When MnFeZn [I4mm] is calculated with DFT-r2SCAN, the n(Mn 3d) per atom summed over filled states is 5.8, the mean energy of the filled manganese 3d states measured from the Fermi level is -2.60 eV, the n(Fe 3d) per atom summed over filled states is 6.8, the mean energy of the filled iron 3d states measured from the Fermi level is -2.64 eV, the n(Zn 3d) per atom summed over filled states is 10 and the mean energy of the filled zinc 3d states measured from the Fermi level is -7.59 eV. When Ca₂Zn₃Ga₄Si [P4̄m2] is calculated with DFT-r2SCAN, the n(Si 3p) per atom summed over filled states is 3.0 and the mean energy of the filled silicon 3p states measured from the Fermi level is -4.11 eV. When C₂₀H₁₄F₂N₂ [P2₁/c] is calculated with r²SCAN+rVV10, the n(C 2p) per atom summed over filled states is 2.7, the carbon 2p band centre (filled states only, valence band top at zero) is -5.34 eV, the n(H 1s) per atom summed over filled states is 0.7, the hydrogen 1s band centre (filled states only, valence band top at zero) is -6.31 eV, the n(N 2p) per atom summed over filled states is 3.5 and the nitrogen 2p band centre (filled states only, valence band top at zero) is -3.74 eV. We ran DFT-r2SCAN on Zn₃InGaO₆ [R3m] and found that its n(Ga 4s) per atom summed over filled states is 0.5, its gallium 4s band centre (filled states only, valence band top at zero) is -6.59 eV, its n(Ga 4p) per atom summed over filled states is 0.7, its gallium 4p band centre (filled states only, valence band top at zero) is -4.55 eV, its n(O 2p) per atom summed over filled states is 5.2 and its oxygen 2p band centre (filled states only, valence band top at zero) is -2.87 eV. When TaCrNi₁₄ [P4/mmm] is calculated with DFT-r2SCAN, the n(Ta 5d) per atom summed over filled states is 4.2, the mean energy of the filled tantalum 5d states measured from the Fermi level is -3.71 eV, the n(Cr 3d) per atom summed over filled states is 5.1, the mean energy of the filled chromium 3d states measured from the Fermi level is -2.40 eV, the n(Ni 3d) per atom summed over filled states is 8.8 and the mean energy of the filled nickel 3d states measured from the Fermi level is -2.24 eV. When Sr₂Mg₂Ag₁₅ [R3̄m] is calculated with DFT-r2SCAN, the n(Ag 4d) per atom summed over filled states is 9.9 and the mean energy of the filled silver 4d states measured from the Fermi level is -4.91 eV. When TmCu4Al8 [I4/mmm] is calculated with DFT-r2SCAN, the n(Tm 5d) per atom summed over filled states is 2.6, the mean energy of the filled thulium 5d states measured from the Fermi level is -2.90 eV, the n(Cu 3d) per atom summed over filled states is 9.7, the mean energy of the filled copper 3d states measured from the Fermi level is -4.45 eV, the n(Al 3p) per atom summed over filled states is 2.4 and the mean energy of the filled aluminum 3p states measured from the Fermi level is -4.50 eV. We ran DFT-r2SCAN on Hf₂Ru₃Ga₂ [C2/m] and found that its n(Hf 5d) per atom summed over filled states is 2.8, its mean energy of the filled hafnium 5d states measured from the Fermi level is -2.73 eV, its n(Ru 4d) per atom summed over filled states is 7.4, its mean energy of the filled ruthenium 4d states measured from the Fermi level is -2.36 eV, its n(Ga 4s) per atom summed over filled states is 1.0 and its mean energy of the filled gallium 4s states measured from the Fermi level is -7.28 eV.